Within r²SCAN-D4//ωB97X-D3(BJ), the protonolysis reaction Mo(OH)₂F₄(g) + H₂O(g) → Mo(OH)₃F₃(g) + HF(g) (remark: the same calculation in ωB97M-V missed its lab check on activation energies) is found to have a Δ‡H at 298 K (singlet PES, referenced to separated reactants) of 32.5 kJ/mol.
the reaction Rh(acac) + HBr → RhH(acac)Br in the gas phase (acac: acetylacetonate) was studied in ωB97M-V//ωB97X-D3(BJ) (remark: this method missed its lab check on activation energies; a ground state's spin is unsure), where its ΔH‡ (298 K, triplet path, vs. separated reactants) equals -35.1 kJ/mol.